DFT-PBE predicts that orthorhombic Ga$_3$Al$_3$NAs$_5$ (Pmm2, #25) (ε$_{biax}$ = +0.8% in the (001) plane) has a maximum first-shell Ga–neighbour separation r$_{max}$ of 2.467 Å and a perpendicular strain ε$_⊥$ along the (001) normal of -0.752 %.